When the gas-phase oxidative addition IrCp + CH4 → IrH(CH3)Cp is calculated with ωB97X-D3(BJ), the C···H separation in the product after cleavage of this bond is 2.47 Å, the C-H Mayer BO (cleaved bond, product) is 0.03, the length of the new iridium–carbon bond in the reaction product is 2.04 Å, the Mayer bond order of the new Ir-C bond in the product is 0.97, the length of the new iridium–hydrogen bond in the reaction product is 1.61 Å and the Mayer bond order of the new Ir-H bond in the product is 0.94.
We ran ωB97X-D3(BJ) on the reactant complex of the gas-phase abstraction Hf(N(CH3)2)3Cp + OH → Hf(CH3NCH2)(N(CH3)2)2Cp + H2O (spin multiplicity 2) and found that its carbon–hydrogen distance for the bond that the reaction cleaves is 1.10 Å, its C-H MBO (bond broken on reaction) is 0.94, its r(O–H) for the bond made in the reaction is 2.30 Å and its Mayer bond index of the O-H bond that the reaction creates is 0.00.